Simulation summary

1. Cs$_2$Rh$_2$AlAs$_2$Te$_2$ (P$\bar{4}$m2): r2SCAN shear modulus of elasticity 23 GPa, modulus of elasticity 58 GPa